{"formula": "ScNbB4", "sg": "Immm", "xc": "phonons alone in r²SCAN, at 300 K", "electron mean free path λ at 300 K (r2SCAN) [nm]": 27.5}
{"formula": "intermetallic TiMoRe2", "sg": "Fm-3m", "xc": "r2SCAN", "mean imaginary relative permittivity ε″ due to interband transitions in the 800–2500 nm range": 62.4, "spectrally averaged (700–1350 nm) volume-normalised absorption of a small nanosphere in water [μm² per μm³]": 2.7, "spectrally averaged (400–700 nm) volume-normalised absorption of a small nanosphere in water [μm² per μm³]": 9.4}
{"formula": "SrMgO2", "sg": "Pnma", "xc": "r2SCAN", "G [GPa]": 47, "tensile modulus [GPa]": 113}
{"formula": "barium cadmium lead phosphide (BaCdPbP2)", "sg": "R-3m", "xc": "r2SCAN", "formation energy from the elements [eV/atom]": -0.7}
{"formula": "lithium beryllium gallium selenide (LiBe2GaSe4)", "sg": "Pmn2_1", "xc": "Boltzmann equation in r²SCAN+rVV10", "Wigner coherence term as a fraction of the total lattice thermal conductivity at 300 K (r2SCAN, Boltzmann transport) [%]": 0.65, "κL,max/κL,min at 300 K (r2SCAN, BTE)": 1.15, "lattice thermal conductivity along the least conductive direction at 300 K (BTE, r2SCAN) [W/m·K]": 13.73, "r2SCAN BTE mode-averaged phonon linewidth normalized by frequency at 300 K [%]": 0.73, "r²SCAN+rVV10 κl,avg at T = 300 K [W/m·K]": 14.7}
{"formula": "ZnGaGeN3", "sg": "C2221", "case": "temperature: 300", "xc": "HSE06", "component of the lattice thermal conductivity tensor along c at 300 K (DFT-HSE06, BTE) [W/m·K]": 79.34}
{"formula": "scandium titanium nitride (Sc7Ti4N12)", "sg": "P-1", "xc": "r2SCAN", "G [GPa]": 157, "tensile modulus [GPa]": 376}
{"formula": "SrAlGeBO6", "sg": "P2_1/c", "xc": "r2SCAN", "net magnetic moment μ [Bohr magnetons per atom]": 0.0}
{"formula": "bismuth zinc titanate", "sg": "I4mm", "xc": "r²SCAN+U", "average volume per atom [Å^3/atom]": 13}
{"formula": "intermetallic Ru3OsGa4Al4", "sg": "C2", "case": "gap: own, wavelength: 365, period: 100, width: 30, height: 150", "xc": "r²SCAN, with independent particles", "film refractive index at 365 nm": 3.47, "imaginary refractive index k of the film at 365 nm": 2.25}
{"formula": "calcium manganese oxide (Ca2Mn3O8)", "sg": "R-3m", "case": "temperature: 300", "xc": "r2SCAN", "remark": "without scattering by spins", "lattice contribution to the thermal conductivity at 300 K, maximized over direction (Boltzmann equation, r2SCAN functional) [W/m·K]": 22.75, "directionally averaged lattice thermal conductivity κl at 300 K for a monoisotopic composition (Peierls–Boltzmann equation, r2SCAN) [W/m·K]": 20.67, "κL along a at 300 K (BTE, r2SCAN) [W/m·K]": 22.75, "component of the lattice thermal conductivity tensor along b at 300 K (DFT-r2SCAN, BTE) [W/m·K]": 22.75, "κL along c at 300 K (r2SCAN-BTE) [W/m·K]": 15.98}
{"formula": "Ti5ZnB4N", "sg": "Pmmm", "xc": "anisotropic Eliashberg theory in r²SCAN", "anisotropic Migdal–Eliashberg critical temperature Tc calculated with r²SCAN [K]": 0.1}
{"formula": "magnesium platinum hydride (MgPtH)", "sg": "P4/mmm", "xc": "r2SCAN", "K0 [GPa]": 121}
{"formula": "scandium zirconium nitride (ScZrN2)", "sg": "R-3m", "case": "spin-orbit: if heavy", "xc": "r2SCAN", "logarithmic average phonon frequency ω_log [meV]": 39.3, "clean-limit London penetration depth (r2SCAN, with any spin-orbit correction) [nm]": 37, "coherence length ξ of the defect-free superconductor from r2SCAN, with any correction for spin-orbit interaction [nm]": 186, "superconducting gap variation across the Fermi surface (r2SCAN, SOC-corrected where applicable) [%]": 36, "λ × mean-squared phonon energy from r2SCAN (SOC correction included, if any) [meV²]": 1150}
{"formula": "indium aluminum phosphide (InAl3P4)", "sg": "I-42m", "case": "(103) slab", "xc": "r2SCAN", "surface formation energy [J/m²]": 1.1}
{"formula": "Po3Se4", "sg": "C2/c", "xc": "r²SCAN+rVV10", "K0 [GPa]": 33}